When Mo₄ZnAlC₂ (space group P6̄m2) is calculated with r²SCAN, the unscreened intraband plasma energy is 4.63 eV, the minimum unscreened ħω_p over polarizations is 2.40 eV, the lowest plasmon energy is 20.37 eV, the absorptance averaged over the solar spectrum in the opaque limit is 45 %, the luminous transmittance of a 10 nm thick film is 29 % and the spectral width of the hyperbolic regime is 0.00 eV.
We ran r²SCAN on VS (space group P63/mmc) and found that its C11 is 151 GPa, its C12 is 52.5 GPa, its C13 is 72.3 GPa, its C33 is 190 GPa and its C44 is 103 GPa.
When Pr14C14Cl9 (space group Pc) is calculated with r²SCAN, the formation energy per atom is -1.20 eV/atom.
We ran r²SCAN on KNaPtP₂ (space group Cmcm) and found that its C44 is 26.8 GPa, its C55 is 8.7 GPa and its C66 is 19.3 GPa.
We ran r²SCAN on Pd5Au7 (space group C2/m) and found that its formation energy per atom is -0.06 eV/atom.
We ran r²SCAN+rVV10 on Sc2Se3 (space group R-3m) and found that its volume per atom is 24.1 Å3/atom.
We ran r²SCAN+SOC on CaMnSe₂ (space group P3̄m1) and found that its magnetic anisotropy constant K is 0.033 MJ/m³ and its anisotropy energy E_ani is 0.019 meV per magnetic atom.
We ran r²SCAN+SOC on K₂TlTaO₄ (space group Fmm2) and found that its spin-orbit-induced spin splitting in the valence band is 0.00 meV and its conduction-electron spin splitting is 280 meV.
When Li3RuH7 (space group P42/mnm) is calculated with r²SCAN, the theoretical min. direct gap is 2.79 eV.
We ran r²SCAN on HfZrNiIr (space group F-43m) and found that its volume per atom is 16.9 Å3/atom.
We ran r²SCAN on Ba2GeF8 (space group C2/m) and found that its mean net atomic charge of Ba from Bader analysis is 1.76 e, its mean net atomic charge of Ge from Bader analysis is 2.81 e and its mean net atomic charge of F from Bader analysis is -0.79 e.
We ran r²SCAN on Ti8In (space group I4/mmm) and found that its CIELAB lightness L* is 79, its redness (a*) is 0.00, its b* coordinate in CIELAB colour space is 5 and its C* is 5.
When Mn2PtGa (space group P4/mmm) is calculated with r²SCAN, the C11 is 178 GPa, the C12 is 96.2 GPa, the C13 is 124 GPa, the C33 is 186 GPa, the C44 is 96.6 GPa and the C66 is 69.0 GPa.
When Nb₂FeRh₉ (space group P4/mmm) is calculated with r²SCAN, the Fe atomic magnetic moment μ(Fe) is 3.44 Bohr magnetons.
When CoRuS₄ (space group P2₁/c) is calculated with r²SCAN, the net magnetic moment μ is 0.17 μ_B/atom.
We ran r²SCAN+rVV10 on K₄Pu₃TiSe₈ (space group R3̄m) and found that its minimum titanium–selenium bond distance d_min is 2.73 Å, its minimum plutonium–selenium bond distance d_min is 2.91 Å and its minimum potassium–selenium bond distance d_min is 3.23 Å.
When V₄AlSiC₂ (space group P6̄m2) is calculated with r²SCAN, the λ at the reflectance dip is 550 nm and the reflectance R(λ_dip) is 43 %.
We ran r²SCAN on Y2BC2 (space group I4/mmm) and found that its principal EFG component V_zz at the Y site is 11.0 ×10²¹ V/m², its asymmetry parameter of the electric field gradient at Y is 0.00, its principal EFG component V_zz at the B site is -2.85 ×10²¹ V/m², its asymmetry parameter of the electric field gradient at B is 0.00, its B quadrupolar coupling constant C_Q (absolute value) is 2.80 MHz and its highest NQR transition frequency for B is 1.40 MHz.
We ran r²SCAN+rVV10 on Cs₂Mo₃As₃ (space group P6̄m2) and found that its λ at the reflectance dip is 530 nm and its reflectance R(λ_dip) is 39 %.
When BaAg₆Sn₄ (space group P6̄m2) is calculated with r²SCAN, the reflectivity for light of wavelength 450 nm is 55 %, the reflectivity for light of wavelength 550 nm is 60 %, the reflectivity for light of wavelength 633 nm is 67 % and the reflectivity for light of wavelength 650 nm is 69 %.
We ran r²SCAN+U on CoWO₃F₂ (space group Cmcm) and found that its minimum tungsten–oxygen bond distance d_min is 1.75 Å, its minimum cobalt–oxygen bond distance d_min is 1.95 Å and its minimum tungsten–fluorine bond distance d_min is 2.14 Å.
We ran r²SCAN on TiTaAu₄ (space group P4/mmm) and found that its Ti atomic magnetic moment μ(Ti) is 0.78 Bohr magnetons.
We ran r²SCAN+rVV10 on La₆Sn₂AsTe₃ (space group C2/m) and found that its barycentre of the filled part of the Sn 5p band referenced to the Fermi energy is -1.19 eV, its As 4s orbital occupancy per atom is 1.5, its barycentre of the filled part of the As 4s band referenced to the Fermi energy is -10.44 eV, its As 4p orbital occupancy per atom is 3.8, its barycentre of the filled part of the As 4p band referenced to the Fermi energy is -2.43 eV and its Te 5s orbital occupancy per atom is 1.6.
We ran r²SCAN+U+rVV10 on KAgMoBr6 (space group C2/c) and found that its principal EFG component V_zz at the Mo site is 2.29 ×10²¹ V/m², its asymmetry parameter of the electric field gradient at Mo is 0.04, its Mo quadrupolar coupling constant C_Q (absolute value) is 1.22 MHz and its highest NQR transition frequency for Mo is 0.365 MHz.
We ran r²SCAN on Ta₆Fe₅Ru (space group Cmmm) and found that its Ru atomic magnetic moment μ(Ru) is 0.12 Bohr magnetons.
When RbCuMn₂Cl₈ (space group P3̄) is calculated with r²SCAN+U+rVV10, the Cl 3p orbital occupancy per atom is 5.6 and the centre of gravity of the occupied Cl 3p states with respect to the top of the valence band is -2.22 eV.
We ran r²SCAN on KYP4O12 (space group P21) and found that its electron effective mass is 0.56 m₀.
We ran r²SCAN on CaNi₉Zn₂ (space group P4/mbm) and found that its ρλ product along the least favorable axis is 22.8 ×10⁻¹⁶ Ω m² and its transport spin polarization P_t is 59 %.
When Ca₄InGeN₂ (space group Amm2) is calculated with r²SCAN (remark: metallic, and in good metals electrons carry most of the heat), the K/μ is 1.46, the longitudinal sound velocity is 5.26 km/s, the transverse wave speed c_T is 3.15 km/s, the average elastic wave velocity v_m is 3.48 km/s, the Debye temperature θ_D is 378 K and the minimal lattice thermal conductivity (k_min) is 0.85 W/m-K.
When Y₃Mg (space group P4/mmm) is calculated with r²SCAN, the ρλ product along the least favorable axis is 29.6 ×10⁻¹⁶ Ω m² and the transport spin polarization P_t is 8 %.
When Ca2Pd3O8 (space group R-3m) is calculated with r²SCAN, the electron effective mass is 1.70 m₀.
We ran r²SCAN on TmPt2Si2 (space group I4/mmm) and found that its spectral width of the hyperbolic regime is 0.00 eV and its mean imaginary dielectric constant ε₂ due to interband transitions at wavelengths of 800 to 2500 nm is 29.